First-principles data

- threefold-coordinated oxygen vacancy adjacent to Sn in HfO₂ at Δμ(O) = −4 eV: VASP (PBEsol, Makov-Payne) (remark: Fermi level 2 eV below the conduction edge) defect formation energy 2.77 eV
- fourfold-coordinated vacancy adjacent to Ti in ZrO₂ at Δμ(O) = −4 eV: VASP (HSE06 single points, Freysoldt) (remark: Fermi level 2 eV below the conduction edge) defect formation energy 1.79 eV
- fourfold Cl beside Ti and Si in Y2O3 at Δμ(O) = −4.2 eV: our DFT code (r²SCAN, Freysoldt) (remark: Fermi level 2 eV below the conduction edge) defect formation energy 1.16 eV